{"compound": "a shorted capacitor of polar (Pca21) Hf0.5Zr0.5O2 (001) between Ti-ended TiN(111) electrodes", "system": "8 cation planes thick, ordered alloy, rock-salt TiN strained to fit the film, abrupt single-domain model, polarization counted from cubic fluorite, with 1/2 F added for each outermost cation at its top interface, polarized away from the top interface", "method": "HSE06 band edges on the r2SCAN+rVV10 line-up", "remark": "this method missed its lab check", "conduction-band offset from the electrode Fermi level (P toward the interface) [eV]": 0.81}